{"formula": "InSnO3", "sg": "P-31m", "case": "-2.4% biaxial strain in the (0001) plane", "xc": "HSE06", "calculated bandgap [eV]": 2.39}
{"formula": "Ti4B3C", "sg": "Pm-3m", "xc": "PBEsol", "E_f [eV per atom]": -0.46}